Ir2S3 in Pbcn, (010) surface, ending in S over 2 S, from the bulk band edges
functional: DFT (r2SCAN)
ionisation energy: 5.91 eV

AlLiCl<sub>4</sub> (010) in No. 14, 2 Cl (out of AlCl<sub>3</sub>) termination above AlCl (out of AlCl<sub>3</sub>) and Cl, from the bulk band edges
functional: DFT (r2SCAN)
ionisation energy: 8.48 eV

MgHg2Cd2Se5 in I-4m2, (1110) surface, ending in MgHg2Cd2Se5 over MgHg2Cd2Se5, from the bulk band edges
functional: r2SCAN+rVV10
ionisation energy: 5.74 eV

SrVO<sub>6</sub>P (010) in No. 14, O termination above Sr, O and O, from the bulk band edges
functional: DFT (r2SCAN)
ionisation energy: 6.93 eV